Calculated properties

crystal; system; method; remark; energy relative to the free gas (dissociated) [eV]
one Cl2 molecule on free-standing monolayer h-BN with a ten-atom hole (two fused rings) whose 8 rim atoms each carry one H; the relaxed defect's two sides differ, and one is called the upper; rev-vdW-DF2 on r²SCAN+rVV10 geometries; "r2SCAN+rVV10 missed its lab check on the few such cases measured; bonds of the sheet break open; the molecule pulls one of the sheet's atoms from its place; HCl comes free of the sheet; one such state, which may not be the lowest"; -2.52